Computed values

- ZrPtSi2 in Pmn21, -1.2% (001) biaxial strain: PBEsol lattice constant a 4.016 angstrom, b lattice parameter 5.679 angstrom, unit-cell parameter c 5.359 angstrom, D_calc 9.304 g/cc, nearest-neighbor distance averaged over all atoms 2.550 angstrom, d_min(Si–first shell) 2.480 angstrom
- MnCu3 in Cmmm: PBEsol (remark: not the ground state) lattice constant a 5.149 angstrom, b lattice parameter 7.139 angstrom, unit-cell parameter c 2.576 angstrom, D_calc 8.613 g/cc, nearest-neighbor distance averaged over all atoms 2.550 angstrom